Calculated properties

Task: estimate the r2SCAN meta-GGA result for V5CuSi2 (space group P-4m2).
Answer: cell volume per atom 12.7 Å^3/atom

Task: estimate the r2SCAN meta-GGA result for Hg<sub>2</sub>ZnSeTe<sub>2</sub> (space group P3m1, no. 156).
Answer: R at 589 nm 34.32 %, refractive index at 589 nm 3.497, refractive index at 193 nm 1.693 and extinction coefficient k at 193 nm 2.119

Q: What does SCAN+rVV10 give for VSn<sub>2</sub>PtS<sub>8</sub> (space group P2/m, no. 10)?
A: The magnetic moment is 0.08 μ_B/atom.

Task: estimate the HSE06 hybrid DFT result for Sb<sub>4</sub>MnSe<sub>8</sub> (space group R-3m, no. 166) (biaxial ε<sub>∥</sub> = +0.8%, (0001) plane).
Answer: calculated bandgap 0.00 eV

Task: estimate the DFT (PBEsol) result for NiAgSn<sub>6</sub> (space group R-3, no. 148).
Answer: near-Fermi-level density of states (DOS, window half-width ≈ 0.4 eV) 0.424 states/eV per atom

Q: What does HSE06 hybrid DFT give for Zn<sub>5</sub>Ir<sub>6</sub>Al (space group Immm, no. 71) (-1% axial strain in the [100] direction)?
A: The near-Fermi-level density of states (DOS, window half-width ≈ 0.4 eV) is 0.369 states/eV per atom, the strain energy is 1.356 meV per atom and the axial stress under uniaxial loading (tensile positive) is -3.066 GPa.

Task: estimate the DFT (PBEsol) result for Bi<sub>5</sub>GeS<sub>4</sub> (space group I4/m, no. 87).
Answer: near-Fermi-level density of states (DOS, window half-width ≈ 0.2 eV) 0.619 states/eV per atom

Q: What does MGGAC give for Rh<sub>2</sub>Pd (space group P-3m1, no. 164)?
A: The near-Fermi-level density of states (DOS, window half-width ≈ 0.2 eV) is 1.558 states/eV per atom and the ⟨v<sub>F</sub>⟩ is 3.631 10⁵ m/s.